Simulation summary

crystal & symmetry & method & magnetic moment [μB/atom] & observed \\
\hline
Hf3MnB7 & Cmcm & r²SCAN & 0.15 & - \\
Ni₃Fe & I4/mmm, no. 139 & r²SCAN & 1.27 & Ni3Fe (Cu3Au type, Pm-3m): saturation moment per atom 1.2 μB (0 K, ordered state) \\
Mn₂CuF₉ & P3̄m1, no. 164 & r²SCAN+U & 0.50 & - \\
YMnAl2 & Cmcm & r²SCAN & 0.80 & - \\
Sr₆Sb₂PS & P2₁/c, no. 14 & r²SCAN+rVV10 & 0.10 & - \\
Ga₄Co₂La₃ & C2/m, no. 12 & r²SCAN & 0.00 & - \\
KMnS2 & C2/c & r²SCAN & 0.00 & - \\
MnFe2(PO4)3 & Pm & r²SCAN+U & 0.00 & - \\
Al₆CuMn₅ & Cmmm, no. 65 & r²SCAN & 0.24 & - \\
GaYLaSi & Amm2, no. 38 & r²SCAN & 0.15 & - \\
YLa₂Ca₂ & P3̄m1, no. 164 & r²SCAN & 0.00 & - \\
SnV₄Ta₃ & P4/mmm, no. 123 & r²SCAN & 0.00 & - \\
Ni₄U₃P₄ & Immm, no. 71 & r²SCAN & 0.00 & - \\
C₁₄H₈CuN₆O₂ & P1̄, no. 2 & r²SCAN+rVV10 & 0.03 & - \\
Zn₂₀Rh₂U & Fd3̄m, no. 227 & r²SCAN & 0.11 & - \\
LiTl2MnCl6 & P-3m1 & r²SCAN+U+rVV10 & 0.40 & - \\
Cu3Mn(PO4)4 & Pm & r²SCAN+U & 0.17 & - \\
TiMn4Pd15 & P4/mmm & r²SCAN & 0.00 & - \\
Fr2Cu2F7 & C2/m & r²SCAN & 0.09 & - \\
Ni₇Hf & Fm3̄m, no. 225 & r²SCAN & 0.40 & - \\
Ce₄C₂I₂Br₃ & C2/m, no. 12 & r²SCAN+rVV10 & 0.02 & - \\
Ag₂LaCa₄ & P2₁/m, no. 11 & r²SCAN & 0.00 & - \\
Al₃Co₄Sc & P4/mmm, no. 123 & r²SCAN & 0.00 & - \\
CrRu2Ir5 & Fmm2 & r²SCAN & 0.00 & - \\
Fe₈Mo₃Hf & P3m1, no. 156 & r²SCAN & 1.72 & - \\
Cs₂UB₂O₆ & R3̄m, no. 166 & r²SCAN+U & 0.18 & - \\
VTi₂B₂ & Immm, no. 71 & r²SCAN & 0.00 & - \\
PtRb₄O₄ & C2/m, no. 12 & r²SCAN & 0.00 & - \\
Pu₃AcK₄O₁₂ & I4/mmm, no. 139 & r²SCAN & 0.25 & - \\
Al₃Mn₄Cr & P4/mmm, no. 123 & r²SCAN & 0.00 & - \\
NpLaN₃ & Imma, no. 74 & r²SCAN & 0.00 & - \\
Fe₁₂Co₂Zn₃O₂₄ & Imm2, no. 44 & r²SCAN+U & 0.78 & - \\